Computed values

r2SCAN+rVV10 gives the reaction 1/2 H2(g) → H(surface) on rearranged form of bare β-Ga2O3(010), after adsorbing 2.9 H per nm² (1.37 nm² cell) (remark: not checked against measurements; a rebuilt layer, which a real surface needn't reach) a mean energy of reaction for building up this coverage from zero of -0.70 eV.
r2SCAN ΔSCF on r2SCAN+rVV10 geometries predicts that a surface O atom (bonded to 2 Al; accepting an H bond from N; 1.9 Å below the adsorbate-free surface's top heavy atom) beside reacted Ta(NMe2)5 (turned into C10H31N5Ta (with H from the slab, on O)) on Al₂O₃ (amorphous, 7.2 surface OH per nm²) (coverage 0.45 × 10¹⁴ cm⁻²) (remark: its lab check passed, but had no case like this; one small patch, and a learned potential made the glass; the surface is metastable, as it has a lower form; other products may be lower) has a BE(O 1s) relative to E_vac of the surface prior to adsorption (single-line experimental calibration) of 534.75 eV, a ΔEB(O 1s) relative to the substrate line of -1.28 eV, a ΔBE_initial(O 1s) vs. substrate peak of -1.09 eV and a final-state component of the O 1s CLS (referenced to the substrate line) of -0.19 eV.
r2SCAN predicts that an O atom (bonded to 1 Ga and 3 Zn; 3.53 Å from the defect) at an O vacancy holding two H (charge +2; as one H on metal and a hydroxyl; the missing O was bonded to 1 Ga and 3 Zn; nearest metals Ga at 1.7 Å, Zn at 2.0 Å, Zn at 2.1 Å, Zn at 2.4 Å and Ga at 3.3 Å) in amorphous In-Ga-Zn oxide (In:Ga:Zn = 1:3:6) (remark: not checked against measurements; a learned potential made the glass; includes a lasting rearrangement of the glass; without the cell's charged background, about 0.2 eV higher per unit of positive charge; with the core hole its sign may differ) has an initial-state O 1s core-level binding energy shift relative to the O average in the defect-free film of 0.13 eV and a change in the atom's initial-state O 1s binding energy on introducing the defect of 0.36 eV.
PBE0-D3(BJ)//ωB97X-D3(BJ) predicts that the gas-phase dissociative ionization e⁻ + AlMe(OH) → Al(OH) + CH3⁺ + 2 e⁻ (remark: not checked against measurements) has a thermodynamic threshold energy at 0 K of 11.50 eV.
r2SCAN+rVV10 predicts that the band of the scissor of NH2 bonded to Si (2 modes per cell) at the reacting site after the step N-H* + HfCl4 → N-HfCl3* + HCl on Si(100)-(2×1), with one NH2 and one H on each dimer, and every NH2 on the same side of the row (1.2 nm² cell) (remark: the product may have lower forms) has a lowest harmonic frequency in the band of 1561 cm⁻¹ and a highest harmonic frequency in the band of 1567 cm⁻¹.
r2SCAN-D4//PBE0-D3(BJ) gives the gas-phase reaction SiH2Br2 → SiHBr2 + H (remark: not checked against measurements) an enthalpy of reaction at 298 K of 354.0 kJ mol⁻¹.
rev-vdW-DF2 with HSE06 band edges predicts that Zn in an interstitial position in alpha-As₂Te₃ (atoms exchanged with reservoirs of the pure elements) (remark: a lower state may be missing; not checked against measurements) has a defect formation energy at mid-gap of 0.12 eV and a thermodynamically stable charge state at EF = E_VBM + Eg/2 of 0.00 e.
LDA predicts that a single layer of Ga₂Se₃ adopting an α-In₂Se₃-type lattice (biaxially strained by +1%, homogeneous polarization reversal with the lattice clamped) (remark: not checked against measurements) has a switching barrier of 80.83 meV per 5-atom cell.
ωB97M-V/SMD//B3LYP-D4 with 12 explicit outer waters plus a DLPNO-CCSD(T) correction found without them predicts that the aqueous equilibrium [AsO2(OH)2]⁻ + C6H6O2 ⇌ [As(C6H4O2)(OH)4]⁻ (ligand, in any protonation state: catecholate) (remark: not checked against measurements, and ωB97M-V/SMD's mean absolute error on binding constants is 1.8 log units) has a log K at 25 °C of -8.2.
r2SCAN predicts that an O atom (bonded to 1 Ga and 2 Zn; 3.56 Å from the defect) at interstitial H (charge -1; as a hydroxyl; nearest metals Zn at 2.6 Å, Zn at 2.7 Å, In at 2.7 Å, In at 2.9 Å and Zn at 3.4 Å) in amorphous InGaZnO4 (remark: such values missed their lab check; a learned potential made the glass; it may ionize in a larger cell; metals trap two of the electrons, and in HSE06 such forms are almost never as stable as charge +1) has a C_Q(¹⁷O) of -3.34 MHz and an EFG asymmetry parameter η of 0.87.
r2SCAN gives an interstitial Ru solute atom in hydrogen-containing amorphous silicon nitride (SiN:H, 20% H) (defect charge 0, energetically preferred site of each cell, arithmetic mean over cells) (remark: the glass is a bond-switching model) a net Bader charge of Ru of -0.16 e and a total magnetisation of 0 μ_B.
r2SCAN+rVV10 predicts that a single layer of In₂S₃ adopting an α-In₂Se₃-type lattice (-4% equibiaxial strain, relaxation seeded with a polar structure, top/bottom metal coordination 6/4) (remark: not checked against measurements; another form is lower than the polar one) has a theoretical electronic band gap of 1.61 eV.
ωB97M-V//ωB97X-D3(BJ) predicts that the gas-phase dissociation NHF⁺ → NF⁺ + H (remark: not checked against measurements; a ground state's spin is unsure) has a ΔE_diss(0 K) of 3.74 eV.
HSE06 gives Ag migration by the interstitial mechanism in HfO2 in Pca21 (path: the lowest for long-range travel along one line, charge +1) (remark: a rival form or path lies close; not checked against measurements) a minimum eigenvalue of ΔPij = Pij(saddle) − ⟨Pij(ground state)⟩, averaged over orientations, P being the elastic dipole tensor (positive for expansion) of -7.6 eV, a middle eigenvalue of ΔP = P_saddle − ⟨P_ground state⟩, with ⟨ ⟩ the average over orientations (positive for lattice expansion) of 2.2 eV and a highest principal value of the activation elastic dipole tensor (saddle point minus orientation-averaged ground state, positive for expansion) of 18.0 eV.
ωB97M-V//r2SCAN+rVV10 predicts that the reaction Ru(tmm)(CO)3 → Ru(tmm)(CO)2* + CO (Ru(tmm)(CO)3 = tricarbonyl(trimethylenemethane)ruthenium) at a full inhibitor layer of aniline (bound by aniline → C6H6N* + H*; 1.4 per nm²) on amorphous SiO₂ dried to 1.4 free OH per nm², with strained Si atoms exposed (slab cell with a surface area of 1.45 nm²) (remark: not checked against measurements; one patch of a glass that a learned potential made; the slab has a lower form) has an adsorbed-product state energy with respect to the isolated reactants of 0.35 eV and an overall energy change of reaction from isolated reactants to isolated products of 0.53 eV.
PBE0-D3(BJ)//ωB97X-D3(BJ) gives the product complex of the gas-phase silylation Hf(CH3O)4 + SiH4 → Hf(CH3O)3(SiH3) + CH3OH (singlet) (remark: not checked against measurements) a ΔH(298 K) relative to separated reactants of 92.7 kJ mol⁻¹.
LAK on r2SCAN geometries gives an O atom (bonded to 1 Ga and 3 Zn; 3.40 Å from the defect) at an O vacancy (charge 0; the missing O was bonded to 2 In and 2 Zn; nearest metals Zn at 1.7 Å, In at 2.2 Å, In at 2.6 Å, Zn at 3.0 Å and Ga at 3.1 Å) in amorphous In-Ga-Zn oxide (In:Ga:Zn = 1:1:2) (remark: such values missed their lab check; a learned potential made the glass) a C_Q(¹⁷O) of 3.45 MHz.
HSE06//r2SCAN+rVV10 gives the reaction HF(g) → HF(surface, split or whole) on reconstructed hydroxylated (0001) surface of hexagonal La₂O₃, carrying OH groups, following adsorption of 6.7 HF per nm² (A = 1.20 nm² per surface cell) (remark: not checked against measurements; a rebuilt layer, which a real surface needn't reach) a mean energy of reaction for building up this coverage from zero of -1.76 eV and an incremental reaction energy, averaged from 5.0 per nm² up to this coverage of -1.52 eV.
LC-ωPBE-D3(BJ)/SMD//B3LYP-D4 predicts that the aqueous oxidation of the Si-H bond of Si(NH2)3-H (a cluster model of hydrogen-rich nitride or polysilazane) by peracetic acid (3 additional explicit water molecules, 1 M etchant, stepwise oxidation) (remark: this method missed its lab check; the vibrations don't confirm a saddle) has a free energy of the Si–O bond-forming transition state TS1 relative to the isolated reactants at 25 °C of 23.7 kJ mol⁻¹.
harmonic transition-state theory on rev-vdW-DF2 predicts that the surface reaction between RuCl(CO)₃* and AlH₃Cl* giving RuHCl(CO)₃* and AlH₂Cl* on ruthenium (0001) (remark: this method missed its lab check on barriers; a ligand is bound by another atom than usual; only an estimate, as no saddle converged) has a log10 of the reverse rate constant in s⁻¹ at 300 °C, per site at unit coverages of 8.2.
PBEsol with a finer k-mesh on r2SCAN+rVV10 geometries gives a short-circuited Mo(110)/Hf₀.₅Zr₀.₅O₂(001)/Mo(110) capacitor with a polar Pca2_1 film (8 cation planes thick, ordered alloy, bcc Mo strained to fit the film, abrupt single-domain model, polarization counted from cubic fluorite, polarized from bottom to top, with one O vacancy between cation planes 3 and 4 from the bottom, on a site that is threefold in the bulk, one per 79 Å², neutral cell) (remark: not checked against measurements; the defect is spread over several sites; includes a change in the film far from the defect) an E_f(vacancy) (vs. O₂ at 0 K, uncorrected) of 5.75 eV.
scalar-relativistic Hartree-Fock gives a pair of neutral Ar and Sn atoms in vacuum (ΔE = E_pair − ΣE_atom, lowest electronic state identified) (remark: not checked against measurements) an interaction potential at an internuclear distance of 1.2 Å of 74.54 eV, an interaction potential at an internuclear distance of 1.3 Å of 52.12 eV, an interaction potential at an internuclear distance of 1.4 Å of 36.32 eV, an interaction potential at an internuclear distance of 1.5 Å of 25.24 eV, an interaction potential at an internuclear distance of 1.6 Å of 17.55 eV and an interaction potential at an internuclear distance of 1.8 Å of 8.583 eV.
PBEsol on HSE06 geometries predicts that a pair made of H in an interstitial position and H in an interstitial position in rutile TiO₂ in P4₂/mnm (charge 0, spin 1, about C1 symmetry, nucleus: Ti with 6 O at 1.99 to 2.04 Å, 5.46 Å from the atom with the most spin) (remark: hardly checked against measurements for such a metal; much of the isotropic part may be the PAW potential's error; the orbital term is left out, and may be large) has an A_iso(⁴⁷Ti) of 5.66 MHz.
optB88-vdW//rev-vdW-DF2 predicts that the decomposition of surface-bound AlH₂F to surface-bound AlH₂ and fluorine adatom on W(110) (remark: this method puts whole depositions too far uphill) has a ΔE_rxn (species adsorbed separately) of 0.97 eV.
r2SCAN+rVV10 predicts that the reaction O-[C3H9Si]* + MoO2Cl2 → O-MoOCl2(O[C3H9Si])* at a full inhibitor layer of (dimethylamino)trimethylsilane (bound by SiMe3(NMe2) + H* → SiC3H9* + C2H7N; 2.5 per nm²), less one molecule per cell, on a-Si₂N₂O (NH₂: 1.7 nm⁻², OH: 3.4 nm⁻², NH: 3.4 nm⁻²) (slab cell with a surface area of 1.18 nm²) (remark: an unconfirmed saddle; one patch of a glass that a learned potential made; the slab has a lower form) has a Bader charge on the reacting Si atom in the transition state of 3.00 e and a Bader charge on the reacting Mo atom in the transition state of 2.66 e.
scalar-relativistic PBE0 gives a pair of neutral Al and Ca atoms in vacuum (lowest-energy spin-unrestricted solution found) (remark: unlike r2SCAN's) a twice the total spin projection (2S_z) at 1.1 Å of 1.
optB86b-vdW on r2SCAN geometries gives Pd diffusion via vacancies in Ni-Al compound NiAl in Pm3̄m (occupying the Ni lattice site, associated with a missing Ni atom) (remark: the same calculation in r2SCAN missed its lab check; an upper bound) an activation energy of diffusion at a fixed vacancy concentration of 2.43 eV.
PBEsol on rescaled r2SCAN geometries gives a free-standing 4.01 nm thick (110) film of Mo in Im3̄m (18 monolayers) (remark: this method missed its lab check on elements' work functions) a workfunction ϕ of 4.67 eV.
HSE06 gives Mg in an interstitial position in hafnium zirconium oxide (HfZrO₄) in P1̄ (alloy with an ordered atomic arrangement) (remark: the carriers may be the host's own; a lower state may be missing; a further charge may be stable; this method missed its lab check) a q_max (stable charge states) of 2 e and a lower end of the stable charge-state range of 0.00 e.
scalar-relativistic r2SCAN predicts that a pair of neutral Al and Pd atoms in vacuum (lowest-lying state found, classical elastic scattering, repulsive part of the interaction, Pd initially at rest, vs. Al lab kinetic energy) (remark: not checked against measurements) has a Sn at 125 eV of 145 eV Å², a Sn at 376 eV of 268 eV Å², a Sn at 1254 eV of 446 eV Å² and a Sn at 3761 eV of 641 eV Å².
HSE06 ΔSCF on r2SCAN geometries predicts that a pair made of N on the O site and Si on the In site in bixbyite In₂O₃ in Ia3̄ (charge 0, on the In site with 6 O at 2.13 to 2.23 Å, atom: O with 1 Si at 1.72 Å and 3 In at 2.39 to 2.47 Å, 1.7 Å from the defect) (remark: such values missed their lab check) has an O 1s core-level binding energy shift from the defect-free crystal of 0.34 eV.
BEEF-vdW on rescaled rev-vdW-DF2 geometries predicts that Ni in place of one Si atom 4.4 Å below the Si-terminated tetragonal WSi2(112) surface (remark: the same calculation in rev-vdW-DF2 missed its lab check on pure metals) has a substitutional incorporation energy of Ni from its ferromagnetic elemental solid, with the displaced Si placed in solid Si of 1.43 eV.